(CH3)3CNH2 adsorbed on the Ir(111) surface precovered with 2.9 × 10^14 PF3/cm², 1.03 nm² surface supercell | optB88-vdW//rev-vdW-DF2 (remark: the same calculation in rev-vdW-DF2 missed its lab check on clean surfaces) | adsorption energy E_ads (negative = bound): -1.85 eV | ΔΔE_ads vs. clean surface (positive = weaker binding): -0.23 eV
H2 adsorbed on Si-terminated tetragonal WSi2(112) precovered with 8.0 Cl per nm², 1.24 nm² cell | rev-vdW-DF2 (remark: this method missed its lab check on clean surfaces; the surface itself rearranges; the layer has a lower arrangement that the search missed; may include a further rebuilding of the surface) | adsorption energy E_ads (negative = bound): -0.07 eV | ΔΔE_ads vs. clean surface (positive = weaker binding): 0.00 eV
Si2Cl6 adsorbed on Si-terminated PtSi(011) (axes b < a < c) with 15.8 Si per nm² adsorbed beforehand, 1.58 nm² surface supercell | rev-vdW-DF2 (remark: this method missed its lab check on clean surfaces; the search may have missed a lower arrangement of the layer) | adsorption energy E_ads (negative = bound): -0.60 eV | ΔΔE_ads vs. clean surface (positive = weaker binding): -0.09 eV
WCl5 on the fully Si–CH3 terminated Si(111) surface, undissociated, 0.87 molecules/nm² | HSE06-D3//r²SCAN+rVV10 (remark: not checked against measurements; the program warned about an electronic state; the gap nearly closes, so it's sensitive to the cell and method) | adsorption energy (negative if bound): -0.55 eV
SiH3Cl adsorbed on the Si-terminated NiSi2(111) surface precovered with 15.6 Si atoms/nm², 1.15 nm² surface supercell | r²SCAN+rVV10//rev-vdW-DF2 (remark: the same calculation in rev-vdW-DF2 missed its lab check on clean surfaces) | adsorption energy E_ads (negative = bound): -0.27 eV | ΔΔE_ads vs. clean surface (positive = weaker binding): 0.03 eV
Al(C2H5)3 adsorbed on a RuAl(100) slab, Al-terminated and precovered with 2.5 EtCp per nm², 1.61 nm² surface supercell | rev-vdW-DF2 (remark: this method missed its lab check on clean surfaces) | adsorption energy E_ads (negative = bound): -0.78 eV
GaMe3 adsorbed on hydroxylated MgO(111), with 13.1 bridging OH per nm², undissociated, 1.09 molecules/nm² | ωB97M-V//r²SCAN+rVV10 (remark: not checked against measurements) | adsorption energy (negative if bound): -1.07 eV
atomic I adsorbed on Al-terminated θ-CuAl2(001) precovered with 21.9 Cu per nm², 1.46 nm² cell | r²SCAN+rVV10//rev-vdW-DF2 (remark: the same calculation in rev-vdW-DF2 missed its lab check on clean surfaces; the surface itself rearranges; the layer rearranges into a lower form than its reference; the layer is metastable) | adsorption energy E_ads (negative = bound): -3.33 eV | ΔΔE_ads vs. clean surface (positive = weaker binding): -0.35 eV
trisilylamine adsorbed on fluorinated rutile TiO2(110), with 5.2 terminal F and 5.2 bridging F per nm², coverage 0.87 per nm², intact | HSE06-D3//r²SCAN+rVV10 (remark: not checked against measurements; the gap nearly closes, so it's sensitive to the cell and method; depends on the slab's thickness; the surface is metastable, as it has a lower form; at best metastable, as a reacted form is lower in r2SCAN+rVV10) | adsorption energy (negative if bound): -0.59 eV
N2H4 on the bare In0.5Ga0.5As(110) surface, undissociated, 0.69 molecules/nm² | r²SCAN+rVV10 (remark: this method missed its lab check; the alloy is an ordered stand-in) | adsorption energy (negative if bound): -1.42 eV
atomic Cl adsorbed on Si-terminated IrSi(011) (axes b < a < c) precovered with 7.6 Si per nm², 1.57 nm² cell | r²SCAN+rVV10//rev-vdW-DF2 (remark: the same calculation in rev-vdW-DF2 missed its lab check on clean surfaces; the surface itself rearranges) | adsorption energy E_ads (negative = bound): -3.80 eV | ΔΔE_ads vs. clean surface (positive = weaker binding): 0.00 eV
MoCl4 adsorbed on the Mo(321) surface precovered with 7.2 × 10^14 CO/cm², 1.11 nm² surface supercell | rev-vdW-DF2 (remark: this method missed its lab check on clean surfaces; the layer rearranges into a higher form than its reference, and a lower one may exist) | adsorption energy E_ads (negative = bound): -3.91 eV
HfCp(NMe2)3 adsorbed on fluorinated bixbyite Y2O3(111), with 3.1 bridging F per nm², coverage 0.52 per nm², intact | r²SCAN+rVV10 (remark: not checked against measurements) | adsorption energy (negative if bound): -1.90 eV
ethanethiol adsorbed on clean GaSb(110), undissociated, 0.63 molecules/nm² | r²SCAN+rVV10 (remark: this method missed its lab check) | adsorption energy (negative if bound): -0.98 eV
SiH2Cl2 on monoclinic ZrO2(001) after fluorination to 7.5 bridging F per square nanometre, undissociated, 0.93 molecules/nm² | HSE06-D3//r²SCAN+rVV10 (remark: not checked against measurements; at best metastable, as a reacted form is lower in r2SCAN+rVV10) | adsorption energy (negative if bound): -0.76 eV
EtSH adsorbed on GaN(10-10), with one NH2 on each top Ga and one H on each top N, undissociated, 1.01 molecules/nm² | r²SCAN+rVV10 in VASP (remark: not checked against measurements) | adsorption energy (negative if bound): -0.53 eV
Ru(tmm)(CO)3 adsorbed on Ru(0001) precovered with 7.5 CO per nm², 1.59 nm² cell, tmm: trimethylenemethane | rev-vdW-DF2 (remark: this method missed its lab check on clean surfaces) | adsorption energy E_ads (negative = bound): -2.71 eV
ZrCp(NMe2)3 adsorbed on bare wurtzite ZnO(10-10), undissociated, 0.54 molecules/nm² | r²SCAN+rVV10 (remark: not checked against measurements; partly dissociated, with a bond stretched by over 18%) | adsorption energy (negative if bound): -3.18 eV
HI on the Al/Ni-terminated (110) surface of NiAl at an initial I coverage of 7.5 atoms nm⁻², 0.94 nm² surface supercell | optB88-vdW//rev-vdW-DF2 (remark: the same calculation in rev-vdW-DF2 missed its lab check on clean surfaces) | adsorption energy E_ads (negative = bound): -0.36 eV
SiCl2F2 adsorbed on Ru/Si-terminated CsCl-type RuSi(110) precovered with 12.3 F per nm², 0.97 nm² surface supercell | rev-vdW-DF2 (remark: this method missed its lab check on clean surfaces; the surface itself rearranges; the layer rearranges into a lower form than its reference; the layer has a lower arrangement that the search missed; may include a further rebuilding of the surface) | adsorption energy E_ads (negative = bound): -0.46 eV | ΔΔE_ads vs. clean surface (positive = weaker binding): -0.12 eV
RuCp2 adsorbed on fluorinated bixbyite In2O3(111), with 10.1 F per nm², undissociated, 0.56 molecules/nm² | RPBE-D3//r²SCAN+rVV10 (remark: not checked against measurements; the gap nearly closes, so it's sensitive to the cell and method; one of several forms of this termination) | adsorption energy (negative if bound): -0.64 eV
Al(CH3)2Cl adsorbed on Al-terminated D023-ZrAl3(110) | optB88-vdW//rev-vdW-DF2 (remark: the same calculation in rev-vdW-DF2 missed its lab check; some starts fell apart, so it may be short-lived) | adsorption energy E_ads (negative = bound): -1.42 eV | formation energy ΔEf with respect to solid aluminum and gaseous CH4, HCl and H2: -1.49 eV
ZnEt2 adsorbed on zinc-blende ZnS(110), with one H2S for each top Zn, a third of them split into SH and H, coverage 0.82 per nm², intact | RPBE-D3//r²SCAN+rVV10 (remark: not checked against measurements) | adsorption energy (negative if bound): -0.68 eV
SiHCl3 adsorbed on H-terminated 4H-SiC(0001), with one H on each top Si atom, undissociated, 1.02 molecules/nm² | ωB97M-V//r²SCAN+rVV10 (remark: not checked against measurements) | adsorption energy (negative if bound): -0.35 eV